{"formula": "the gas-phase addition MoOF4 + H2 → MoH(OH)F4", "xc": "PW6B95-D3(BJ)//ωB97X-D3(BJ)", "remark": "not checked against measurements", "enthalpy of reaction at 298 K [kJ mol⁻¹]": 122.1}
{"formula": "the gas-phase reaction CH3C(CH2)NCH2 → CH3CCH2 + CH2N", "xc": "r²SCAN+rVV10//PBE0-D3(BJ)", "remark": "not checked against measurements", "reaction enthalpy at 298 K [kJ mol⁻¹]": 327.6}
{"formula": "homogeneous gas-phase silylation step RhCl(CO)₂ + SiH₂Cl₂ → Rh(SiHCl₂)(CO)₂ + HCl", "xc": "r²SCAN-D4//ωB97X-D3(BJ)", "remark": "not checked against measurements", "enthalpy of reaction at 298 K [kJ mol⁻¹]": 15.6}
{"formula": "gas-phase abstraction Co(acac)2 + H → Co(CH3C(O)CHC(CH2)O)(acac) + H2", "case": "acac: acetylacetonate", "xc": "r²SCAN-D4//ωB97X-D3(BJ)", "remark": "the same calculation in ωB97M-V missed its lab check on transition metals' reaction enthalpies", "enthalpy of reaction at 298 K [kJ mol⁻¹]": -61.7}
{"formula": "gas-phase reaction Y(NEtMe)3 → Y(NHMe)(NEtMe)2 + C2H4", "xc": "CCSD(T)//PBE0-D3(BJ)", "remark": "not checked against measurements", "reaction enthalpy at 298 K [kJ mol⁻¹]": 79.8}
{"formula": "the gas-phase reaction SiH3OH → SiH2OH + H", "xc": "RPBE//PBE0-D3(BJ)", "remark": "not checked against measurements", "reaction enthalpy at 298 K [kJ mol⁻¹]": 353.0}
{"formula": "gas-phase reaction TiCp(OMe)3 + NH3 → Ti(NH2)(OMe)3 + CpH", "xc": "CCSD(T)//PBE0-D3(BJ)", "remark": "not checked against measurements", "reaction enthalpy at 298 K [kJ mol⁻¹]": 70.9}
{"formula": "gas-phase reaction MoO2I2 → MoOI2 + O", "xc": "ωB97M-V//PBE0-D3(BJ)", "remark": "not checked against measurements; unsure, as CCSD(T) disagrees", "reaction enthalpy at 298 K [kJ mol⁻¹]": 553.7}